Computed values

We ran optB88-vdW//rev-vdW-DF2 on the reaction Ru(CH3C(O)CHC(CH2)O)* → Ru* + CH3C(O)CHC(CH2)O* on Ru(10-11) (remark: this method puts whole depositions too far uphill) and found that its surface reaction energy ΔE, each adsorbate in its own cell is -0.32 eV.
We ran r2SCAN+rVV10//rev-vdW-DF2 on CH3OH* → CH2OH* + H* on Mo(110) (remark: not checked against measurements) and found that its surface reaction energy ΔE, each adsorbate in its own cell is -0.66 eV.